When Mg2YRu2 (No. 139) is calculated with HSE06, the formation energy is 0.00 eV atom⁻¹.

We ran PET-OMAD-S (machine-learned potential) on LaRuGa5 (No. 123) and found that its formation energy is -0.48 eV atom⁻¹.

We ran HISS on monoclinic wolframite-type CuWO4 (P2/c) (remark: not the ground state; doubtful) and found that its computed VBM–CBM gap is 4.10 eV. When CuWO4 (phase not stated) is measured, the band gap is 2.3 eV (approximate, n-type).

We ran LDA on Li2CdI4 (Cmmm) (remark: doubtful) and found that its orientationally averaged effective hole mass (harmonic average) is 0.953 mₑ.

We ran HSE06 on LaScIn2N4 (C2/m) (on the lattice of YScIn2N4) and found that its computed lowest direct band-gap energy E_dir is 2.796 eV.

When Ra2YSbO6 (No. 225) is calculated with r²SCAN, the electron band mass is 0.37 mₑ.

When La2YMg (No. 47) is calculated with rev-vdW-DF2, the formation energy is 0.00 eV atom⁻¹.

We ran LDA on Ir3Ni3Ge2Si (No. 189) and found that its average DOS within approximately ±0.2 eV of the Fermi level is 0.565 states/eV per atom.

We ran rVV10 on AlInSi2S6 (No. 8) (uniaxially strained by -1.2% along [100]) (remark: without LO-TO splitting) and found that its maximum zone-center phonon frequency (no LO-TO splitting) is 559 cm⁻¹.

We ran PET-MAD-S 1.6 (machine-learned potential) on InB3P3As (No. 156) and found that its formation energy is -0.06 eV atom⁻¹.

When GaAl2B2N5 (No. 8) is calculated with PET-MAD-S 1.6 (machine-learned potential), the lowest ω_opt(Γ) (< 0 if imaginary) is 181.8 cm⁻¹.

When LaAg2GaS4 (No. 82) is calculated with HSE06, the computed lowest direct band-gap energy E_dir is 2.838 eV.

When BN (boron nitride) (No. 216) (+3% shear deformation between [110] and [001]) is calculated with GFN1-xTB (tight binding), the E_strained − E_unstrained is 7.165 meV/atom and the τ is 13.00 GPa.

When CdB2SiO6 (R-3) (on the lattice of CdB2GeO6) is calculated with HSE06+BSE, the binding energy E_bind of the lowest momentum-direct exciton is 0.533 eV, the optical gap (lowest bright exciton) is 5.263 eV and the BSE refractive index at 589 nm is 1.870.

We ran r²SCAN on ZrSe (No. 186) and found that its energy relative to the P-6m2 phase is 575.7 meV/atom.

We ran PBEsol on Lu3ScS8 (No. 1) and found that its orientationally averaged effective hole mass (harmonic average) is 0.787 mₑ, its GH is 35.85 GPa, its VRH-averaged elastic modulus E is 93.75 GPa, its Poisson's ratio (Voigt–Reuss–Hill average) is 0.308 and its speed of sound (longitudinal, polycrystalline) is 4.798 km/s.

When Al4PBiSb2 (No. 115) is calculated with LDA (remark: without LO-TO splitting), the maximum zone-center phonon frequency (no LO-TO splitting) is 374 cm⁻¹.

We ran WC on Ag5Cu (No. 123) and found that its average DOS within approximately ±0.2 eV of the Fermi level is 0.282 states/eV per atom.

We ran PET-MAD-S 1.6 (machine-learned potential) on famatinite Cu3SbS4 (I-42m) (+1.6% biaxial strain in the (100) plane) and found that its E_strained − E_unstrained is 2.323 meV/atom and its avg. in-plane stress (+ = tension) is 1.205 GPa.

We ran r2SCAN+D3(BJ)-ATM on Y4Se3O4 (No. 38) and found that its formation energy is -3.16 eV atom⁻¹.

We ran PBEsol on Sc2S (No. 194) (at the lattice parameters of Sc2Se) and found that its intrinsic resistivity at 300 K is 78.1 micro-ohm cm.

We ran HSE06 on ScBiV2O8 (No. 119) and found that its computed VBM–CBM gap is 3.45 eV.

We ran mTASK on Hf2PbSiO8 (No. 35) and found that its orientationally averaged effective hole mass (harmonic average) is 2.075 mₑ.

When CeScSi (No. 139) (-1% biaxial strain parallel to (001)) is calculated with r2SCAN+SOC, the net spin moment is 0.62 μB per atom.